{"compound": "MgCdZn4S2Se4", "space_group": "P1", "method": "DFT-PBEsol", "harmonic average of the effective mass of holes over crystal directions [m0]": 0.303}
{"compound": "Cu₂HgSiSSe₃", "space_group": "Cm", "method": "optB88-vdW+U", "harmonic average of the effective mass of holes over crystal directions [m0]": 0.212}